First-principles data

monoclinic ZrO2 in P21/c, interstitial H next to interstitial H, charge 0 by DFT-r2SCAN (remark: such values missed their lab check, which had only other elements) => initial-state Zr 3d BE shift vs. pristine bulk (one atom, 2.1 Å from defect center) 0.05 eV, initial-state Zr 3d BE shift vs. pristine bulk (one atom, 2.7 Å from defect center) 0.09 eV, initial-state Zr 3d BE shift vs. pristine bulk (one atom, 2.8 Å from defect center) 0.07 eV, initial-state Zr 3d BE shift vs. pristine bulk (one atom, 3.0 Å from defect center) 0.01 eV, initial-state Zr 3d core-level shift (CLS) in binding energy vs. pristine bulk, mean over 2 atoms 3.2 Å from the defect centre 0.01 eV, initial-state Zr 3d BE shift vs. pristine bulk (one atom, 3.7 Å from defect center) -0.06 eV
HZO in Pc, No. 7, Si_Hf-Oᵢ pair, polar orthorhombic phase, Hf and Zr in alternate (001) planes, charge -2, on the O site with 2 Hf at 2.04 to 2.13 Å and 1 Zr at 2.17 Å and the O site with 2 Zr at 2.03 to 2.16 Å and 1 Hf at 2.13 Å by DFT-r2SCAN (remark: such values missed their lab check, which had only other elements) => initial-state Zr 3d BE shift vs. pristine bulk (one atom, 2.5 Å from defect center) -0.48 eV, initial-state Zr 3d BE shift vs. pristine bulk (one atom, 3.1 Å from defect center) -0.14 eV, initial-state Zr 3d core-level binding-energy shift relative to the perfect crystal (single atom 3.5 Å from the defect center, lower value of the 2 inequivalent sites at that distance) -0.39 eV, initial-state Zr 3d core-level binding energy shift relative to the pristine crystal for an atom 3.5 Å from the defect center (higher value of 2 inequivalent site types at that distance) -0.17 eV, initial-state Zr 3d BE shift vs. pristine bulk (one atom, 5.0 Å from defect center) -0.49 eV
zircon (ZrSiO₄), Hᵢ, charge -1 by DFT-r2SCAN (remark: such values missed their lab check, which had only other elements) => initial-state Zr 3d core-level shift (CLS) in binding energy vs. pristine bulk, mean over 2 atoms 2.8 Å from the defect centre -0.29 eV, initial-state Zr 3d core-level shift (CLS) in binding energy vs. pristine bulk, mean over 2 atoms 4.1 Å from the defect centre -0.52 eV